h-BN (monolayer, freestanding) with O_B and an adjacent H adatom
functional: dielectric-dependent range-separated hybrid r2SCAN
remark: such values missed their lab check
(1-/2-) thermodynamic transition level above the valence band edge: 7.86 eV
CTL (-1/-2) w.r.t. vacuum: 0.01 eV

one Cs atom on free-standing monolayer 1H-WS2 with two S vacancies, one in each face and as close as they can be, where it lands
functional: r2SCAN+rVV10
net atomic charge of Cs from Bader analysis: 0.88 e
Hirshfeld spin population of Cs, N↑ − N↓: 0.01 μ_B
N↑ − N↓: 1 μ_B
closest Cs–S distance: 3.71 Å
closest Cs–W distance: 4.04 Å

gaseous HfCl2(NH2)⁺, cation of: amidodichlorohafnium
functional: ωB97M-V//ωB97X-D3(BJ)
2S+1 (ground state): 1

a-InGaZnO (In:Ga:Zn = 4:2:3), O atom (bonded to 2 In and 1 Ga at 1.81 to 2.12 Å), sample 5, generated by quenching, no defect introduced
functional: HSE06 on r2SCAN geometries
remark: such values missed their lab check; a learned potential made the glass
¹⁷O NMR quadrupolar coupling parameter C_Q: 4.96 MHz

(benzene)(1,3-cyclohexadiene)ruthenium adsorbed on amorphous SiO2 with 2.1 OSiMe3 and 2.1 OH per nm², molecular adsorption, coverage 0.69 nm⁻²
functional: rev-vdW-DF2//r2SCAN+rVV10
remark: not checked against measurements; one small patch, and a learned potential made the glass; the surface is metastable, as it has a lower form
adsorption energy E_ads (negative = exothermic): -0.68 eV

underdense amorphous InGaZnO₄ of density 4.75 g/cm³, O atom (bonded to 1 Ga and 3 Zn; to 1 Ga and 2 Zn without the defect; 3.78 Å from the defect) at interstitial H (charge -1; as a hydroxyl; nearest metals Zn at 2.5 Å, In at 2.9 Å, Ga at 3.3 Å, Ga at 3.4 Å and Zn at 3.6 Å)
functional: LAK on r2SCAN geometries
remark: such values missed their lab check; a learned potential made the glass; it may ionize in a larger cell; metals trap two of the electrons, and in HSE06 such forms are almost never as stable as charge +1
¹⁷O NMR quadrupolar coupling parameter C_Q: -3.02 MHz

β-Ga₂O₃, Sbᵢ, most stable configuration on the diffusion path
functional: DFT (r2SCAN)
remark: a rival form or path lies close; not checked against measurements
relaxation volume for q = +3, E_F at the VBM: 21.0 Å^3
ΔV_rel (q = +3, E_F = E_C): 42.6 Å^3

an isolated pair of neutral F and Hf atoms, lowest electronic state found, head-on collision, by centre-of-mass energy
functional: scalar-relativistic MP2
remark: not checked against measurements; lacks spin-orbit coupling, which matters here
classical turning point at 1 eV: 1.374 Å
classical turning point at 3 eV: 1.339 Å
classical turning point at 10 eV: 1.247 Å
classical turning point at 30 eV: 1.098 Å
classical turning point at 100 eV: 0.883 Å

amorphous SiO₂ on an amorphous InGaZnO₄ substrate, O atom (bonded to 1 H at 0.97 Å, 2 Zn at 2.05 to 2.15 Å and 1 In at 2.30 Å; bonded to the added H; 5.2 Å into the amorphous InGaZnO4 from the interface) at interstitial H (charge +1; 6.0 Å into the amorphous InGaZnO4 from the interface) in a stack
functional: PBEsol ΔSCF on HSE06 geometries
remark: atoms' shifts narrowly missed their lab check; one small model of the interface
change in the same atom's O 1s binding energy on introducing the defect: 1.94 eV
O 1s initial-state shift referenced to the same atom without the defect: 1.15 eV
final-state contribution to the O 1s core-level shift relative to the same atom without the defect: 0.79 eV

CH₂CH* → CH₂* + CH* on the Si-terminated TiSi(210) surface (b < c < a)
functional: optB88-vdW//rev-vdW-DF2
remark: the same calculation in rev-vdW-DF2 missed its lab check
barrier height from the adsorbed reactant to the transition state: 1.51 eV

Me-amd/Ru(0001) adlayer system, 1.59 nm² cell, Me-amd: N,N'-dimethylacetamidinate
functional: optB88-vdW//rev-vdW-DF2
remark: not checked against measurements; a forced packing, past saturation
average formation energy ΔE_form per adsorbed species at 4.4 adsorbates/nm², with gaseous CH₄, NH₃ and H₂ as references: 3.49 eV

atomic O adsorbed on Ge(111), with one H on each top Ge atom, coverage 0.80 per nm², reacted: OH (with H from the surface, on Ge)
functional: rev-vdW-DF2//r2SCAN+rVV10
remark: not checked against measurements; other products may be lower
ΔE_ads, reactive, from the gas phase (exothermic < 0): -5.57 eV